Simulation summary

When the S(C)–Ti(Si) pair in 4H-silicon carbide (P6₃mc) (4H polytype, charge +1, spin 1/2, on the quasi-cubic site of C and the quasi-cubic site of Si, about Cs symmetry) is calculated with DD-PBE0 on HSE06 geometries (remark: not fully relaxed), the spin population summed over all C atoms is 0.13 electrons, the spin population summed over all S atoms is 0.03 electrons, the spin population summed over all Si atoms is 0.14 electrons and the spin population summed over all Ti atoms is 0.70 electrons.